DFT results

zinc-blende InP in F-43m, As interstitial (As_i)
functional: r2SCAN+rVV10
remark: the guest may have taken a host atom's site
distance from the As atom to its nearest neighbour, P (charge +2): 2.42 Å
distance from the As atom to its nearest neighbour, P (charge +1): 2.49 Å
distance from the As atom to its nearest neighbour, In (charge 0): 2.55 Å

zinc-blende GaP in F-43m, As interstitial (As_i)
functional: DFT-r2SCAN
remark: the guest may have taken a host atom's site
distance from the As atom to its nearest neighbour, P (charge +2): 2.44 Å
distance from the As atom to its nearest neighbour, P (charge +1): 2.41 Å